Simulation summary

Q: What does r2SCAN meta-GGA give for Cd5STe3Se [Cm] (remark: doubtful: the cell and its end members may not have kept one structure)?
A: The energy relative to the composition-weighted average of Cd5SSe4 and Cd5STe4 in their I4/m forms is 10.50 meV atom⁻¹.